Relaxed structures from a DFT study of SiF2N(CH3)2 adsorbed on Si-terminated ZrSi2(021) (axes c < a < b)

They can include metastable forms and reference structures, such as a clean host or a free molecule. Learned potentials proposed many of the starting structures, and made any amorphous part.

A slab (C2F2H6NSi37Zr18), relaxed in rev-vdW-DF2 with the first 30 atoms held:
66
Lattice="9.9472 0 0 -3.7619 9.2084 0 0 0 25" pbc="T T F"
Si 2.498 0.55 6
Si 4.559 3.619 6
Si 6.621 6.689 6
Si 7.399 1.712 6.352
Si -0.487 4.781 6.352
Si 1.575 7.851 6.352
Zr 9.669 0.187 7.045
Zr 1.783 3.256 7.045
Zr 3.845 6.326 7.045
Zr 4.782 1.242 7.301
Zr 6.844 4.311 7.301
Zr -1.041 7.381 7.301
Si -0.833 2.787 7.994
Si 1.229 5.856 7.994
Si 3.291 8.926 7.994
Si 2.007 0.879 8.345
Si 4.068 3.949 8.345
Si 6.13 7.018 8.345
Si 5.917 2.707 9.291
Si -1.969 5.777 9.291
Si 0.093 8.846 9.291
Si 8.756 0.8 9.642
Si 0.871 3.869 9.642
Si 2.932 6.939 9.642
Zr 3.141 2.345 10.335
Zr 5.202 5.414 10.335
Zr -2.683 8.484 10.335
Zr 6.14 0.33 10.591
Zr 8.202 3.4 10.591
Zr 0.316 6.469 10.591
Si 0.514 1.892 11.271
Si 2.568 4.949 11.274
Si 4.629 8.028 11.3
Si -2.46 6.106 11.636
Si 5.401 3.042 11.658
Si -0.411 9.198 11.656
Si 7.237 1.808 12.58
Si -0.645 4.888 12.592
Si 1.424 7.964 12.583
Si 2.271 2.93 12.997
Si 4.308 5.984 13.025
Si -3.549 9.097 13.018
Zr 4.567 1.386 13.646
Zr 6.639 4.434 13.609
Zr -1.231 7.524 13.601
Zr -0.385 2.488 13.859
Zr 1.675 5.553 13.866
Zr 3.716 8.638 13.898
Si 6.066 7.075 14.373
Si 1.845 1.018 14.535
Si 3.875 4.046 14.548
Si 7.032 1.989 14.911
Si -0.865 5.033 14.929
Si 1.175 8.084 14.914
F 4.041 8.385 16.435
Si 5.478 7.583 16.558
F 5.139 6.224 17.349
H 0.73 1.442 17.532
H -1.958 7.1 17.507
N -3.472 8.581 17.499
H -1.359 8.778 17.472
H 8.94 1.037 17.578
C -0.015 0.729 17.931
C -2.144 8.118 17.885
H -0.003 0.794 19.035
H -2.04 8.097 18.984

A slab (C2F2H6NSi37Zr18), relaxed in rev-vdW-DF2 with the first 30 atoms held:
66
Lattice="9.9472 0 0 -3.7619 9.2084 0 0 0 25" pbc="T T F"
Si 2.498 0.55 6
Si 4.559 3.619 6
Si 6.621 6.689 6
Si 7.399 1.712 6.352
Si -0.487 4.781 6.352
Si 1.575 7.851 6.352
Zr 9.669 0.187 7.045
Zr 1.783 3.256 7.045
Zr 3.845 6.326 7.045
Zr 4.782 1.242 7.301
Zr 6.844 4.311 7.301
Zr -1.041 7.381 7.301
Si -0.833 2.787 7.994
Si 1.229 5.856 7.994
Si 3.291 8.926 7.994
Si 2.007 0.879 8.345
Si 4.068 3.949 8.345
Si 6.13 7.018 8.345
Si 5.917 2.707 9.291
Si -1.969 5.777 9.291
Si 0.093 8.846 9.291
Si 8.756 0.8 9.642
Si 0.871 3.869 9.642
Si 2.932 6.939 9.642
Zr 3.141 2.345 10.335
Zr 5.202 5.414 10.335
Zr -2.683 8.484 10.335
Zr 6.14 0.33 10.591
Zr 8.202 3.4 10.591
Zr 0.316 6.469 10.591
Si 0.506 1.877 11.271
Si 2.564 4.96 11.319
Si 4.636 8.026 11.273
Si 5.429 3.039 11.633
Si -0.42 9.177 11.65
Si -2.465 6.119 11.653
Si 7.242 1.821 12.589
Si -0.612 4.89 12.579
Si 1.419 7.937 12.576
Si 2.243 2.923 13.023
Si 4.333 6.032 13.041
Si -3.561 9.064 12.983
Zr 4.575 1.365 13.587
Zr 6.659 4.458 13.61
Zr -1.256 7.522 13.635
Zr -0.388 2.478 13.862
Zr 3.736 8.637 13.852
Zr 1.67 5.588 13.989
Si 4 3.97 14.376
Si 1.808 0.956 14.52
Si 5.98 7.164 14.538
Si 7.016 1.971 14.927
Si -0.883 5.015 14.902
Si 1.182 8.162 14.89
Si 3.262 4.11 16.558
H 3.938 6.843 16.586
N 2.252 5.538 16.784
F 2.36 2.866 17.03
C 3.066 6.691 17.243
H 2.461 7.609 17.216
H 0.506 4.5 17.423
F 4.472 4.161 17.622
H 0.429 6.281 17.553
C 1.079 5.4 17.675
H 3.425 6.529 18.274
H 1.392 5.339 18.732

A slab (C2F2H6NSi37Zr18), relaxed in rev-vdW-DF2 with the first 30 atoms held:
66
Lattice="9.9472 0 0 -3.7619 9.2084 0 0 0 25" pbc="T T F"
Si 2.498 0.55 6
Si 4.559 3.619 6
Si 6.621 6.689 6
Si 7.399 1.712 6.352
Si -0.487 4.781 6.352
Si 1.575 7.851 6.352
Zr 9.669 0.187 7.045
Zr 1.783 3.256 7.045
Zr 3.845 6.326 7.045
Zr 4.782 1.242 7.301
Zr 6.844 4.311 7.301
Zr -1.041 7.381 7.301
Si -0.833 2.787 7.994
Si 1.229 5.856 7.994
Si 3.291 8.926 7.994
Si 2.007 0.879 8.345
Si 4.068 3.949 8.345
Si 6.13 7.018 8.345
Si 5.917 2.707 9.291
Si -1.969 5.777 9.291
Si 0.093 8.846 9.291
Si 8.756 0.8 9.642
Si 0.871 3.869 9.642
Si 2.932 6.939 9.642
Zr 3.141 2.345 10.335
Zr 5.202 5.414 10.335
Zr -2.683 8.484 10.335
Zr 6.14 0.33 10.591
Zr 8.202 3.4 10.591
Zr 0.316 6.469 10.591
Si 0.516 1.891 11.271
Si 2.571 4.951 11.273
Si 4.625 8.028 11.319
Si -2.46 6.102 11.633
Si -0.407 9.196 11.65
Si 5.413 3.038 11.653
Si 7.251 1.786 12.579
Si -0.646 4.885 12.589
Si 1.436 7.963 12.576
Si 2.271 2.938 12.982
Si 4.302 5.985 13.042
Si -3.558 9.095 13.023
Zr 4.571 1.388 13.634
Zr 6.639 4.428 13.611
Zr -1.233 7.526 13.587
Zr -0.378 2.491 13.862
Zr 1.665 5.552 13.852
Zr 3.705 8.618 13.99
Si 6.087 7.075 14.379
Si 1.861 1.034 14.518
Si 3.877 4.03 14.535
Si 7.033 1.99 14.902
Si -0.871 5.037 14.927
Si 1.138 8.097 14.89
H 3.441 6.019 16.564
Si 5.677 7.72 16.557
N 3.966 8.083 16.778
F -3.487 9.046 17.017
C 3.229 6.875 17.224
H 2.145 7.064 17.188
H 7.983 0.885 17.433
H 6.319 0.247 17.554
F 6.111 6.601 17.633
C 7.385 -0.001 17.676
H 3.511 6.605 18.256
H 3.801 8.936 18.732

A slab (C2F2H6NSi37Zr18), relaxed in rev-vdW-DF2 with the first 30 atoms held:
66
Lattice="9.9472 0 0 -3.7619 9.2084 0 0 0 25" pbc="T T F"
Si 2.498 0.55 6
Si 4.559 3.619 6
Si 6.621 6.689 6
Si 7.399 1.712 6.352
Si -0.487 4.781 6.352
Si 1.575 7.851 6.352
Zr 9.669 0.187 7.045
Zr 1.783 3.256 7.045
Zr 3.845 6.326 7.045
Zr 4.782 1.242 7.301
Zr 6.844 4.311 7.301
Zr -1.041 7.381 7.301
Si -0.833 2.787 7.994
Si 1.229 5.856 7.994
Si 3.291 8.926 7.994
Si 2.007 0.879 8.345
Si 4.068 3.949 8.345
Si 6.13 7.018 8.345
Si 5.917 2.707 9.291
Si -1.969 5.777 9.291
Si 0.093 8.846 9.291
Si 8.756 0.8 9.642
Si 0.871 3.869 9.642
Si 2.932 6.939 9.642
Zr 3.141 2.345 10.335
Zr 5.202 5.414 10.335
Zr -2.683 8.484 10.335
Zr 6.14 0.33 10.591
Zr 8.202 3.4 10.591
Zr 0.316 6.469 10.591
Si 0.513 1.893 11.274
Si 2.572 4.959 11.284
Si 4.629 8.022 11.274
Si -2.468 6.095 11.637
Si -0.387 9.183 11.637
Si 5.413 3.051 11.657
Si 7.246 1.814 12.563
Si -0.652 4.878 12.582
Si 1.43 7.96 12.577
Si 2.276 2.99 13.038
Si 4.26 5.964 13.007
Si -3.59 9.077 12.967
Zr 4.576 1.403 13.633
Zr 6.609 4.449 13.648
Zr -1.219 7.495 13.572
Zr -0.411 2.495 13.792
Zr 3.731 8.639 13.821
Zr 1.655 5.565 13.864
Si 1.908 0.875 14.368
Si 6.073 7.142 14.424
Si 3.882 4.074 14.575
Si 7.019 1.956 14.891
Si -0.883 5.036 14.919
Si 1.214 8.104 14.914
H -0.451 1.88 16.133
N 1.353 0.721 16.276
H 1.089 2.83 16.415
Si -3.377 8.292 16.374
C 0.532 1.91 16.65
H -0.564 9.064 16.928
H 3.112 1.64 17.03
C 2.551 0.704 17.178
F 5.321 8.777 17.283
F -2.484 7.454 17.424
H 0.286 1.895 17.724
H 2.224 0.624 18.224
